First-principles data

## ordered Sr₀.₂Ca₀.₈O [No. 12]
SevenNet-0 (machine-learned potential) results
volume: 14.8 Å³/atom

## Pt₁₂W(001) [No. 204], thickness t = 3.7 Å
r²SCAN results
mean distance to the nearest neighbour: 2.583 Å
distance between the film's outermost nuclei: 2.595 Å
shortest distance between two atoms: 2.535 Å

## SnSr₂O₄ [No. 64], point defect Lu_Sr, substitution level 1/8
HSE06 results
remark: doubtful: it includes the strain energy of another functional's geometry
substitution energy: 0.58 eV

## RhNaRb₂Cl₆(101̄0) [No. 164], thickness t = 12.0 Å
r²SCAN results
electron affinity: 3.46 eV

## 211 MAX phase AlV₂C, point defect As_Al, substitution level 1/8
r²SCAN results
density of states within about 0.4 eV of the Fermi level: 0.561 states/eV per atom

## CoFeCaC₂(100) [No. 119], thickness t = 5.1 Å
PBEsol results
surface energy: 2.32 J/m2

## CuNi₇Co₆ [No. 156], point defect Ag_Ni (site 6 of 7), doped with 14.3% silver
PBEsol results
density of states within about 0.4 eV of the Fermi level: 1.085 states/eV per atom
spin polarisation near the Fermi level: -63.12 %
largest spin moment on one atom: 1.755 μB

## PtFeO2 [R-3m], (11-20) surface, 8.3 Å film
WC results
net moment: 0.92 μB/atom